Computed values

compound & case & method & remark & result \\
\hline
ligand exchange reaction [Ni(H$_2$O)$_6$]²⁺ + N$_2$H$_4$ → [Ni(N$_2$H$_4$)(H$_2$O)$_5$]²⁺ + H$_2$O in water & ligand, in any protonation state: hydrazine & ωB97M-V/SMD//B3LYP-D4 with 12 explicit outer waters & this method missed its lab check; the method's mean absolute error on like measurements is 1.8 log units & common logarithm of the equilibrium binding constant at 25 °C 4.5; Δ$_r$G° at 25 °C -25.9 kJ mol⁻¹ \\
aqueous-phase ligand substitution [Fe(H$_2$O)$_6$]²⁺ + C$_6$H$_4$O$_2$²⁻ → [Fe(C$_6$H$_4$O$_2$)(H$_2$O)$_4$] + 2 H$_2$O & ligand, in any protonation state: catecholate & LC-ωPBE-D3(BJ)/SMD//B3LYP-D4 with no outer waters & the same calculation in ωB97M-V/SMD missed its lab check; the method's mean absolute error on like measurements is 8.8 log units & common logarithm of the equilibrium binding constant at 25 °C 24.8 \\
aqueous-phase reaction [Pb(NH$_3$)$_5$]²⁺ + NH$_3$ → [Pb(NH$_3$)$_6$]²⁺ & - & PBE0-D3(BJ)/SMD//B3LYP-D4 with 12 explicit outer waters & the same calculation in ωB97M-V/SMD missed its lab check; the method's mean absolute error on like measurements is 2.2 log units; a species often fell apart among outer waters & common logarithm of the equilibrium binding constant at 25 °C -5.3 \\
the aqueous equilibrium [Cr(H2O)6]³⁺ + C3H2O4²⁻ ⇌ [Cr(C3H2O4)(H2O)4]⁺ + 2 H2O & ligand, in any protonation state: malonate & LC-ωPBE-D3(BJ)/SMD//B3LYP-D4 with no outer waters & the same calculation in ωB97M-V/SMD missed its lab check; the method's mean absolute error on like measurements is 8.8 log units & common logarithm of the equilibrium binding constant at 25 °C 28.0 \\
formation of [Ni(C$_2$H$_7$NO)$_2$(H$_2$O)$_2$]²⁺ from [Ni(C$_2$H$_7$NO)(H$_2$O)$_4$]²⁺ and C$_2$H$_7$NO with release of 2 H$_2$O in aqueous solution & ligand, in any protonation state: ethanolamine & ωB97M-V/C-PCM//B3LYP-D4 with no outer waters & the same calculation in ωB97M-V/SMD missed its lab check & common logarithm of the equilibrium binding constant at 25 °C 7.7 \\
the aqueous equilibrium [Ba(H2O)9]²⁺ + C4H4O6²⁻ ⇌ [Ba(C4H4O6)(H2O)7] + 2 H2O & ligand, in any protonation state: L-tartrate & PBE0-D3(BJ)/SMD//B3LYP-D4 with no outer waters & the same calculation in ωB97M-V/SMD missed its lab check; the method's mean absolute error on like measurements is 8.8 log units & common logarithm of the equilibrium binding constant at 25 °C 2.3 \\
the aqueous equilibrium [Cu(H2O)6]²⁺ + C4H2O4²⁻ ⇌ [Cu(C4H2O4)(H2O)3] + 3 H2O & ligand, in any protonation state: maleate & ωB97M-V/SMD//B3LYP-D4 with 12 explicit outer waters & this method missed its lab check; the method's mean absolute error on like measurements is 1.8 log units & common logarithm of the equilibrium binding constant at 25 °C 5.7; Δ$_r$G° at 25 °C -32.8 kJ mol⁻¹ \\
the aqueous equilibrium [Co(H2O)6]³⁺ + C2H4O7P2⁴⁻ ⇌ [Co(C2H4O7P2)(H2O)3]⁻ + 3 H2O & ligand, in any protonation state: 1-hydroxyethane-1,1-diphosphonate & PBE0-D3(BJ)/SMD//B3LYP-D4 with 12 explicit outer waters & the same calculation in ωB97M-V/SMD missed its lab check; the method's mean absolute error on like measurements is 2.2 log units; a ligand is largely a radical, so the oxidation state is only formal & common logarithm of the equilibrium binding constant at 25 °C 32.7 \\
the aqueous equilibrium [Cu(H2O)6]²⁺ + C6H4N3⁻ ⇌ [Cu(C6H4N3)(H2O)4]⁺ + 2 H2O & ligand, in any protonation state: benzotriazole & PBE0-D3(BJ)/SMD//B3LYP-D4 with 12 explicit outer waters & the same calculation in ωB97M-V/SMD missed its lab check; the method's mean absolute error on like measurements is 2.2 log units & common logarithm of the equilibrium binding constant at 25 °C 8.6 \\
aqueous equilibrium [Cu(CN)3]²⁻ + CN⁻ ⇌ [Cu(CN)4]³⁻ & ligand, in any protonation state: cyanide & r2SCAN-D4/SMD//B3LYP-D4 with 12 explicit outer waters & the same calculation in ωB97M-V/SMD missed its lab check; the method's mean absolute error on like measurements is 1.9 log units & common logarithm of the equilibrium binding constant at 25 °C 2.4 \\
anation of [ZrF$_3$(H$_2$O)$_5$]⁺ by F⁻ to yield [ZrF$_4$(H$_2$O)$_4$] and H$_2$O in aqueous medium & - & ωB97M-V/C-PCM//B3LYP-D4 with no outer waters & the same calculation in ωB97M-V/SMD missed its lab check & common logarithm of the equilibrium binding constant at 25 °C 26.5 \\
the aqueous equilibrium [Y(H2O)8]³⁺ + HO2⁻ ⇌ [Y(HO2)(H2O)6]²⁺ + 2 H2O & ligand, in any protonation state: peroxide & LC-ωPBE-D3(BJ)/SMD//B3LYP-D4 with no outer waters & the same calculation in ωB97M-V/SMD missed its lab check; the method's mean absolute error on like measurements is 8.8 log units & common logarithm of the equilibrium binding constant at 25 °C 14.1 \\
ligand substitution [In(H$_2$O)$_6$]³⁺ + SO$_4$²⁻ → [In(SO$_4$)(H$_2$O)$_5$]⁺ + H$_2$O in water & ligand, in any protonation state: sulfate & ωB97M-V/SMD//B3LYP-D4 with 12 explicit outer waters & this method missed its lab check; the method's mean absolute error on like measurements is 1.8 log units & common logarithm of the equilibrium binding constant at 25 °C 6.6; Δ$_r$G° at 25 °C -37.7 kJ mol⁻¹ \\
reaction [Al(H$_2$O)$_6$]³⁺ + C$_3$H$_6$NO$_3$⁻ ⇌ [Al(C$_3$H$_6$NO$_3$)(H$_2$O)$_4$]²⁺ + 2 H$_2$O in aqueous solution & ligand, in any protonation state: L-serinate & r2SCAN-D4/SMD//B3LYP-D4 with 12 explicit outer waters & the same calculation in ωB97M-V/SMD missed its lab check; the method's mean absolute error on like measurements is 1.9 log units & common logarithm of the equilibrium binding constant at 25 °C 6.5 \\
the aqueous equilibrium [Hg(H2O)6]²⁺ + C3H4N2 ⇌ [Hg(C3H4N2)(H2O)5]²⁺ + H2O & ligand, in any protonation state: pyrazole & PBE0-D3(BJ)/SMD//B3LYP-D4 with no outer waters & the same calculation in ωB97M-V/SMD missed its lab check; the method's mean absolute error on like measurements is 8.8 log units & common logarithm of the equilibrium binding constant at 25 °C 5.8 \\
aqueous equilibrium [Cu(SO4)(H2O)5] + SO4²⁻ ⇌ [Cu(SO4)2(H2O)4]²⁻ + H2O & ligand, in any protonation state: sulfate & r2SCAN-D4/SMD//B3LYP-D4 with 12 explicit outer waters & the same calculation in ωB97M-V/SMD missed its lab check; the method's mean absolute error on like measurements is 1.9 log units & common logarithm of the equilibrium binding constant at 25 °C 2.1 \\
complexation equilibrium [Ru(H$_2$O)$_6$]²⁺ + C$_3$H$_3$N$_2$⁻ ⇌ [Ru(C$_3$H$_4$N$_2$)(OH)(H$_2$O)$_4$]⁺ + H$_2$O in water & ligand, in any protonation state: pyrazole & ωB97M-V/SMD//B3LYP-D4 with 12 explicit outer waters plus a DLPNO-CCSD(T) correction found without them & the same calculation in ωB97M-V/SMD missed its lab check; the method's mean absolute error on like measurements is 2.3 log units; a structure keeps a stray imaginary mode & common logarithm of the equilibrium binding constant at 25 °C 14.5 \\
aqueous complexation of [Co(H$_2$O)$_6$]³⁺ with the dianion C$_3$H$_2$O$_4$²⁻ yielding [Co(C$_3$H$_2$O$_4$)(H$_2$O)$_4$]⁺ plus 2 H$_2$O & ligand, in any protonation state: malonate & r2SCAN-D4/SMD//B3LYP-D4 with no outer waters & the same calculation in ωB97M-V/SMD missed its lab check; the method's mean absolute error on like measurements is 8.8 log units & common logarithm of the equilibrium binding constant at 25 °C 33.2 \\
aqueous ligand substitution [ZnCl$_2$(H$_2$O)$_2$] + Cl⁻ → [ZnCl$_3$(H$_2$O)]⁻ + H$_2$O & - & DLPNO-CCSD(T)/CBS//B3LYP-D4 plus ωB97M-V/SMD solvation with no outer waters & the same calculation in ωB97M-V/SMD missed its lab check; the method's mean absolute error on like measurements is 9.5 log units & common logarithm of the equilibrium binding constant at 25 °C 9.0 \\
reaction [Bi(H$_2$O)$_8$]³⁺ + C$_3$H$_3$N$_2$⁻ ⇌ [Bi(C$_3$H$_4$N$_2$)(OH)(H$_2$O)$_4$]²⁺ + 3 H$_2$O in aqueous solution & ligand, in any protonation state: pyrazole & DLPNO-CCSD(T)/CBS//B3LYP-D4 plus ωB97M-V/SMD solvation with no outer waters & the same calculation in ωB97M-V/SMD missed its lab check; the method's mean absolute error on like measurements is 9.5 log units & common logarithm of the equilibrium binding constant at 25 °C 25.4 \\
the aqueous equilibrium [In(H2O)6]³⁺ + C3H10N2 ⇌ [In(C3H11N2)(OH)(H2O)4]³⁺ + H2O & ligand, in any protonation state: 1,3-diaminopropane & DLPNO-CCSD(T)/CBS//B3LYP-D4 plus ωB97M-V/SMD solvation with no outer waters & the same calculation in ωB97M-V/SMD missed its lab check; the method's mean absolute error on like measurements is 9.5 log units & common logarithm of the equilibrium binding constant at 25 °C 15.3 \\
reaction [Al(H$_2$O)$_6$]³⁺ + C$_2$H$_3$O$_3$⁻ ⇌ [Al(C$_2$H$_3$O$_3$)(H$_2$O)$_4$]²⁺ + 2 H$_2$O in aqueous solution & ligand, in any protonation state: glycolate & PBE0-D3(BJ)/SMD//B3LYP-D4 with 12 explicit outer waters & the same calculation in ωB97M-V/SMD missed its lab check; the method's mean absolute error on like measurements is 2.2 log units & common logarithm of the equilibrium binding constant at 25 °C 7.1 \\
reaction of [Fe(H$_2$O)$_6$]³⁺ with CH$_5$N in water to yield [Fe(CH$_5$N)(H$_2$O)$_5$]³⁺ and H$_2$O & ligand, in any protonation state: methylamine & PBE0-D3(BJ)/SMD//B3LYP-D4 with no outer waters & the same calculation in ωB97M-V/SMD missed its lab check; the method's mean absolute error on like measurements is 8.8 log units & common logarithm of the equilibrium binding constant at 25 °C 7.5 \\
Cu(C$_3$H$_4$N$_2$)(H$_2$O)$_2$+ + C$_3$H$_4$N$_2$ = Cu(C$_3$H$_4$N$_2$)$_2$+ + 2 H$_2$O (in water) & ligand, in any protonation state: imidazole & PBE0-D3(BJ)/SMD//B3LYP-D4 with 12 explicit outer waters & the same calculation in ωB97M-V/SMD missed its lab check; the method's mean absolute error on like measurements is 2.2 log units; a structure keeps a stray imaginary mode & common logarithm of the equilibrium binding constant at 25 °C 6.3 \\
reaction [Al(C$_3$H$_2$O$_4$)(H$_2$O)$_4$]⁺ + C$_3$H$_2$O$_4$²⁻ ⇌ [Al(C$_3$H$_2$O$_4$)$_2$(H$_2$O)$_2$]⁻ + 2 H$_2$O in aqueous solution & ligand, in any protonation state: malonate & PBE0-D3(BJ)/SMD//B3LYP-D4 with no outer waters & the same calculation in ωB97M-V/SMD missed its lab check; the method's mean absolute error on like measurements is 8.8 log units & common logarithm of the equilibrium binding constant at 25 °C 19.8 \\
the aqueous equilibrium [Ga(H2O)6]³⁺ + HO2⁻ ⇌ [Ga(HO2)(H2O)5]²⁺ + H2O & ligand, in any protonation state: peroxide & DLPNO-CCSD(T)/CBS//B3LYP-D4 plus ωB97M-V/SMD solvation with no outer waters & the same calculation in ωB97M-V/SMD missed its lab check; the method's mean absolute error on like measurements is 9.5 log units & common logarithm of the equilibrium binding constant at 25 °C 22.4 \\
reaction [Sc(H$_2$O)$_7$]³⁺ + C$_2$H$_4$NO$_2$⁻ ⇌ [Sc(C$_2$H$_5$NO$_2$)(OH)(H$_2$O)$_4$]²⁺ + 2 H$_2$O in aqueous solution & ligand, in any protonation state: glycinate & LC-ωPBE-D3(BJ)/SMD//B3LYP-D4 with no outer waters & the same calculation in ωB97M-V/SMD missed its lab check; the method's mean absolute error on like measurements is 8.8 log units & common logarithm of the equilibrium binding constant at 25 °C 18.5 \\
the aqueous equilibrium [Hg(H2O)6]²⁺ + NH2OH ⇌ [Hg(NH2OH)(H2O)5]²⁺ + H2O & ligand, in any protonation state: hydroxylamine & PBE0-D3(BJ)/SMD//B3LYP-D4 with no outer waters & the same calculation in ωB97M-V/SMD missed its lab check; the method's mean absolute error on like measurements is 8.8 log units & common logarithm of the equilibrium binding constant at 25 °C 7.2 \\
formation of [Pb(NH$_3$)$_2$(H$_2$O)$_2$]²⁺ from [Pb(NH$_3$)(H$_2$O)$_5$]²⁺ and NH$_3$ with release of 3 H$_2$O in aqueous solution & - & PBE0-D3(BJ)/SMD//B3LYP-D4 with no outer waters & the same calculation in ωB97M-V/SMD missed its lab check; the method's mean absolute error on like measurements is 8.8 log units & common logarithm of the equilibrium binding constant at 25 °C 6.1 \\
the aqueous equilibrium [Ru(H2O)6]²⁺ + C2H7NO ⇌ [Ru(C2H7NO)(H2O)4]²⁺ + 2 H2O & ligand, in any protonation state: ethanolamine & PBE0-D3(BJ)/SMD//B3LYP-D4 with no outer waters & the same calculation in ωB97M-V/SMD missed its lab check; the method's mean absolute error on like measurements is 8.8 log units & common logarithm of the equilibrium binding constant at 25 °C 13.6 \\
reaction of [In(NH$_2$OH)$_2$(H$_2$O)$_4$]³⁺ with NH$_2$OH in water to yield [In(NH$_2$OH)$_3$(H$_2$O)$_3$]³⁺ and H$_2$O & ligand, in any protonation state: hydroxylamine & LC-ωPBE-D3(BJ)/SMD//B3LYP-D4 with no outer waters & the same calculation in ωB97M-V/SMD missed its lab check; the method's mean absolute error on like measurements is 8.8 log units & common logarithm of the equilibrium binding constant at 25 °C 3.6 \\
the aqueous equilibrium [Cu(H2O)4]⁺ + C7H5O2⁻ ⇌ [Cu(C7H5O2)(H2O)2] + 2 H2O & ligand, in any protonation state: benzoate & DLPNO-CCSD(T)/CBS//B3LYP-D4 plus ωB97M-V/SMD solvation with no outer waters & the same calculation in ωB97M-V/SMD missed its lab check; the method's mean absolute error on like measurements is 9.5 log units & common logarithm of the equilibrium binding constant at 25 °C 8.5 \\